Simulation summary

crystal & case & theory & remark & result \\
\hline
surface reaction MoCl$_5$* + Si* → MoCl$_4$* + SiCl* on the Si-terminated (112) surface of tetragonal MoSi$_2$ & - & rev-vdW-DF2 & the surface itself rearranges; a lower path, on which other bonds change too, may exist; further bonds break past the saddle & d(Mo–Cl) at the transition state for the bond being cleaved 3.11 angstrom; Cl–Si distance in the transition state, forming bond 2.29 angstrom; imaginary frequency of the transition state (magnitude, rigid slab) 150 cm⁻¹; net charge on the adsorbate at the saddle point (Bader partitioning) -1.51 e; change in forward activation energy on including zero-point energy -0.02 eV \\
wurtzite ZnO with Hf on 4.17% of the cation sites and compensating vacancies on 4.17% of the cation sites & stress-free, one quasi-random Zn44Hf2O48 cell, single domain & LDA & not checked against measurements & stiffness coefficient C11 193 GPa; stiffness coefficient C12 120 GPa; stiffness coefficient C13 107 GPa; stiffness coefficient C33 180 GPa; stiffness coefficient C44 35 GPa \\
polar orthorhombic (Pca21) HfO2 with Al on 6.25% of the cation sites and compensating vacancies on 1.56% of the O sites & (001) film at -1% biaxial strain, one quasi-random Hf30Al2O63 cell, lowest unconstrained path found for polarization reversal in 32 formula units & LDA & not checked against measurements; the path passes a structure below both polar states & polarization switching barrier 38.3 meV per formula unit \\
interstitial hydrogen in amorphous indium gallium zinc oxide (In:Ga:Zn = 2:1:1) & N = 171 atoms, sample 7 & HISS + transition-state theory with r2SCAN prefactors & a learned potential made the glass; the activation energy is too high, to judge by measurements & log10 of the defect diffusion coefficient in cm²/s for charge state +1 at 100 °C -17.7; log10 of the defect diffusion coefficient in cm²/s for charge state +1 at 200 °C -14.2; log10 of the defect diffusion coefficient in cm²/s for charge state +1 at 300 °C -11.9; log10 of the defect diffusion coefficient in cm²/s for charge state +1 at 400 °C -10.3 \\